Crystal	Space group	Case	Theory	Result
AlB2-type tantalum diboride	-	-	BEEF-vdW	N(E) within ~0.2 eV of EF 0.360 states/eV per atom; mean Fermi velocity ⟨vF⟩ 8.385 10⁵ m/s
ordered Hf₀.₅Ti₁.₅CN	Pmmm	-	DFT (PBEsol)	lowest zone-centre optic mode frequency (negative when imaginary) 172.8 cm⁻¹; EPC constant λ 0.436; electron mean free path (EMFP) at 300 K 6.930 nm
TiSi₃C₄	Amm2	-	PBEsol on HSE06 bands+SOC	electron mobility averaged over all directions at 300 K 651.1 cm2/V·s
CsNdS₂	P6₃/mmc	(0001) biaxial strain, ε = -1.5%	CHGNet 0.3.0 (machine-learned potential)	volume per atom 31.3 Å³ per atom